First-principles data

According to r2SCAN meta-GGA, Al$_{4}$Co in No. 65 has a states at the Fermi level per eV per atom of its element (Co 3d) of 0.26 and a states at the Fermi level per eV per atom of its element (Al 3p) of 0.15.

At the r2SCAN meta-GGA level, AgBaIn$_{2}$ in No. 166 shows a volume of 31 Å³/atom.